Within r²SCAN, Ag2MgI4 (I-42m, no. 121) is found to have an optical dielectric constant calculated with r2SCAN of 3.92.